Sc3Pt7Si4 (No. 12) by DFT (r2SCAN) -> formation energy per atom -1.12 eV/atom
MgCd2As2 (P-3m1) by DFT (r2SCAN) -> formation energy per atom -0.34 eV/atom
BaCu2Sb2 (I4/mmm) by DFT (r2SCAN) -> formation energy per atom -0.54 eV/atom
K2Ni(H2P2O7)2·2H2O (No. 2) by r2SCAN+U -> formation energy per atom -1.92 eV/atom
CsRbHfSe3 (No. 15) by r2SCAN+rVV10 -> formation energy per atom -1.56 eV/atom
MgZn(TeO3)2 (No. 15) by DFT (r2SCAN) -> formation energy per atom -1.55 eV/atom
NaTlHgS2 (No. 12) by r2SCAN+rVV10 -> formation energy per atom -0.57 eV/atom
BaAuZn (No. 187) by DFT (r2SCAN) -> formation energy per atom -0.59 eV/atom